Calculated properties

With r²SCAN+D3(BJ), we obtain for C6H10Br2N2Pt in P21/c a calculated minimum vertical band gap of 2.984 eV.